Simulation summary

[PET-OMat-S (machine-learned potential)] Ag5ZnSb in No. 123, point defect Li_Zn, 1 in 4: substitution energy = -0.5 eV